DFT results

CaC₄O₄ (#141), (110) facet, 4.9 Å slab by TASK -> conduction band minimum below the vacuum level 2.56 eV
Ag₃TeS₃ (#11), neutral vacant sulfur site (Va_S) (site 1 of 3), cell size N_atoms = 28 by PBEsol -> mean outward NN displacement Δr around the defect -0.629 angstrom, largest host-atom relaxation distance 1.244 angstrom
ordered Mg₀.₄Hg₀.₂Zn₀.₄S (#8), neutral vacant magnesium site (Va_Mg) (site 1 of 2), cell size N_atoms = 30 by PBEsol (remark: doubtful: the moment doesn't fit the electron count, so bands are partly filled on this k-mesh) -> net spin magnetisation per cell 0.986 μB, max. atomic spin moment ms 0.180 μB
Ga₆AlAs₄Sb₃ (#8), neutral vacant gallium site (Va_Ga) (site 6 of 6), pure-element reservoirs, 42-atom supercell by LDA (remark: doubtful: it includes the strain energy of another functional's geometry) -> defect formation energy 2.78 eV
Sr8AuP5 (I-4), neutral P vacancy (site 1 of 2), 28-atom cell, from the pure elements by r²SCAN+D3(BJ) -> defect formation energy 3.60 eV
Ti2NbMn3 (P4/mmm) by PBEsol+DMFT -> largest long-lived d-shell local moment in the paramagnetic state 1.183 μB, maximum equal-time d-shell moment 2.322 μB
MgZn2S3 (Cmc21), (100) surface, 11.6 Å film by TASK -> IP 6.88 eV
ordered SrSnSe₁.₅S₀.₅ (#8) by HSE06 -> atomic volume 29.1 Å3/atom